DFT results

DD-RSH-CAM run on Ag2SnTe2Se in Cmc2_1, Ag monovacancy (V_Ag) finished: acceptor level (0/-1) above Ev = 0.08 eV, acceptor level (0/-1) below Ec = 0.59 eV
DD-RSH-CAM run on potassium thallium oxide KTlO2 in R-3m, substitutional Sn on the Tl site (Sn_Tl) (remark: further charges may be stable) finished: donor level (+1/0) above Ev = 2.97 eV, donor level (+1/0) below Ec = 0.03 eV
r2SCAN with HSE06 band edges run on ordered Sn0.5Ge0.5O2 in I4_1md, substitutional Al on the Ge site (Al_Ge) (remark: further charges may be stable) finished: acceptor level (0/-1) above Ev = 0.81 eV, acceptor level (0/-1) below Ec = 2.25 eV
r2SCAN with HSE06 band edges run on BaGeTeO6 in P312, Te vacancy finished: acceptor level (0/-1) above Ev = 2.61 eV, acceptor level (0/-1) below Ec = 2.41 eV, double acceptor level (-1/-2) above Ev = 3.44 eV, double acceptor level (-1/-2) below Ec = 1.58 eV, triple acceptor level (-2/-3) above Ev = 4.44 eV, triple acceptor level (-2/-3) below Ec = 0.58 eV
r2SCAN with HSE06 band edges run on SrCuSbOSe2 in P2_1/m, Sb monovacancy (V_Sb) (remark: further charges may be stable) finished: transition level (+1/-1) above Ev = 0.42 eV, transition level (+1/-1) below Ec = 1.44 eV, transition level (-1/-3) above Ev = 0.74 eV, transition level (-1/-3) below Ec = 1.12 eV
r2SCAN run on HfO2 (hafnium(IV) oxide) in Pca2_1, complex formed by substitutional F on the O site and substitutional Si on the Hf site (F_O–Si_Hf) (remark: some electrons of F_O–Si_Hf(-2) may be the host's own; some electrons of F_O–Si_Hf(-3) may be the host's own) finished: triple acceptor level (-2/-3) above Ev = 4.79 eV
r2SCAN+rVV10 with HSE06 band edges run on AgAlTeSe in I2_12_12_1, Te monovacancy (V_Te) (remark: further charges may be stable) finished: transition level (+2/0) above Ev = 0.51 eV, transition level (+2/0) below Ec = 1.56 eV, transition level (0/-2) above Ev = 1.42 eV, transition level (0/-2) below Ec = 0.65 eV
HSE06 run on B4C (tetraboron carbide) in Cm, B monovacancy (V_B), Wyckoff position 2a (0.69, 0, 0.81) (remark: further charges may be stable) finished: donor level (+1/0) above Ev = 0.57 eV, donor level (+1/0) below Ec = 3.22 eV, acceptor level (0/-1) above Ev = 1.15 eV, acceptor level (0/-1) below Ec = 2.64 eV
DD-RSH-CAM run on ordered Sc0.25Ga0.75N in Cm, substitutional Mg on the Sc site (Mg_Sc) (remark: further charges may be stable) finished: transition level (+3/0) above Ev = 0.62 eV, transition level (+3/0) below Ec = 3.12 eV, acceptor level (0/-1) above Ev = 0.98 eV, acceptor level (0/-1) below Ec = 2.77 eV
HSE06 run on BaCu2GeS4 in P3121, Cu vacancy finished: acceptor level (0/-1) above Ev = 0.10 eV, acceptor level (0/-1) below Ec = 2.29 eV
HSE06 run on strontium tin sulfide SrSn3S4 in Pm, substitutional N on the S site (N_S), Wyck. 1b, frac. coords. 0.82 0.5 0.46 finished: acceptor level (0/-1) above Ev = 0.00 eV, acceptor level (0/-1) below Ec = 1.08 eV
HSE06 run on wurtzite ZnO in P63mc, Ag on Zn's site next to Li on Zn's site finished: acceptor level (0/-1) above Ev = 0.67 eV, acceptor level (0/-1) below Ec = 1.86 eV, double acceptor level (-1/-2) above Ev = 1.75 eV, double acceptor level (-1/-2) below Ec = 0.78 eV
r2SCAN run on β-trisilicon tetranitride, complex formed by substitutional Ge on the Si site and substitutional Ti on the Si site (Ge_Si–Ti_Si) (remark: Ge_Si–Ti_Si(-3) has rearranged away from the named sites; some electrons of Ge_Si–Ti_Si(-3) may be the host's own) finished: transition level (-1/-3) above Ev = 4.31 eV
PBE0 run on monoclinic zirconium(IV) oxide in P2_1/c, complex formed by substitutional Sr on the Zr site and substitutional Sr on the Zr site (Sr_Zr–Sr_Zr) (remark: the host may rearrange around Sr_Zr–Sr_Zr(0); the host may rearrange around Sr_Zr–Sr_Zr(-2)) finished: transition level (0/-2) above Ev = 1.84 eV
HSE06 run on ordered Hf0.5Zr0.5O2 in Cmmm, substitutional Ta on the Zr site (Ta_Zr) finished: donor level (+1/0) above Ev = 4.42 eV, donor level (+1/0) below Ec = 0.89 eV
r2SCAN with HSE06 band edges run on NaS2 in I-42d, interstitial H finished: donor level (+1/0) above Ev = 1.07 eV, donor level (+1/0) below Ec = 2.02 eV, acceptor level (0/-1) above Ev = 1.34 eV, acceptor level (0/-1) below Ec = 1.75 eV